When a surface Ga atom (bonded to 3 As, and to F of the adsorbate; 2.4 Å below the adsorbate-free surface's top heavy atom) beside reacted ClF3 (split into Cl (on As), F (on As) and 2 × F (on Ga)) on bare GaAs(110) (coverage 0.74 per nm²) is calculated with r2SCAN on r2SCAN+rVV10 geometries (remark: other products may be lower), the Bader charge of Ga (ground state) is 0.99 e and the Bader charge of Ga (with the core hole, counting its charge) is 0.96 e. When gallium hopping between interstitial positions in WC (tungsten monocarbide) in P6̄m2, No. 187 is calculated with r2SCAN meta-GGA, the Bader charge of Ga (in the lowest state) is 0.32 e, the magnetic moment of Ga (in the lowest state) is 0 μB, the relaxation volume (in the lowest state) is 15.7 Å³, the shortest Ga-C distance (in the lowest state) is 1.86 Å and the shortest Ga-W distance (in the lowest state) is 2.35 Å.